{"compound": "fluorite-type PtAl2", "system": "(311)-oriented surface, 7.1 Å thick film", "method": "HSE06", "work function [eV]": 4.47}
{"compound": "Li2CaAg2As2", "space_group": "R-3m", "system": "(10-11) surface, 3.7 Å film", "method": "SCAN+rVV10", "work function [eV]": 3.58}
{"compound": "tetragonal Ru-Ir-Co compound RuIr4Co3", "space_group": "P4/mmm, no. 123", "system": "(110)-oriented surface, 9.3 Å thick film", "method": "PBEsol", "remark": "doubtful", "work function [eV]": 5.31}
{"compound": "tetragonal Co-Cu-Al compound Co2CuAl2", "space_group": "I4/mmm, no. 139", "system": "(110)-oriented surface, 6.0 Å thick film", "method": "r2SCAN", "remark": "doubtful", "work function [eV]": 4.57}
{"compound": "monoclinic La-Co-Ag compound La2CoAg", "space_group": "P21/m, no. 11", "system": "(010)-oriented surface, 11.1 Å thick film", "method": "r²SCAN+rVV10", "work function [eV]": 2.75}
{"compound": "tetragonal magnesium ruthenium phosphide (Mg2Ru2P)", "space_group": "P4/mbm, no. 127", "system": "(100)-oriented surface, 9.0 Å thick film", "method": "r²SCAN+SOC", "work function [eV]": 3.55}
{"compound": "Ti3Co2Au3", "space_group": "P-62m", "system": "(10-10) surface, 5.9 Å film", "method": "vdW-DF3-opt2", "work function [eV]": 4.26}
{"compound": "monoclinic Ti-Ni-Cu compound TiNiCu2", "space_group": "P21/m, no. 11", "system": "(010)-oriented surface, 5.6 Å thick film", "method": "HSE06", "work function [eV]": 3.92}
{"compound": "monoclinic nickel germanide (Ni5Ge)", "space_group": "C2/m, no. 12", "system": "(100)-oriented surface, 7.4 Å thick film", "method": "r2SCAN", "work function [eV]": 4.37}
{"compound": "Ni5SiSe2", "space_group": "I4/mmm", "system": "sheet, 1 layer", "method": "rVV10", "work function [eV]": 4.72}
{"compound": "tetragonal lanthanum nickel germanide (LaNiGe3)", "space_group": "I4mm, no. 107", "system": "(100)-oriented surface, 6.6 Å thick film", "method": "LDA", "work function [eV]": 4.14}
{"compound": "tetragonal CaCo2BP", "space_group": "I4mm, no. 107", "system": "(100)-oriented surface, 3.6 Å thick film", "method": "v2-sregTM", "work function [eV]": 3.45}
{"compound": "tetragonal Ru-Ni-Ga compound RuNi4Ga5", "space_group": "P4/mmm, no. 123", "system": "(110)-oriented surface, 4.2 Å thick film", "method": "r²SCAN+rVV10", "work function [eV]": 4.90}
{"compound": "tetragonal La-Ir-Al compound LaIrAl3", "space_group": "I4mm, no. 107", "system": "(100)-oriented surface, 4.3 Å thick film", "method": "r2SCAN", "work function [eV]": 3.03}
{"compound": "SrMg2Ag4", "system": "(100) film, about 11 Å thick (on the ordered crystal's own axes), with Pd for the outermost Ag", "method": "PBEsol", "work function [eV]": 4.12}
{"compound": "trigonal W2MoSiC4", "space_group": "P3m1, no. 156", "system": "(11-20)-oriented surface, 6.2 Å thick film", "method": "mTASK", "remark": "doubtful: the cells may differ in a second way, such as a distortion that only some of them made, so their differences needn't come from the stated change", "work function [eV]": 3.84}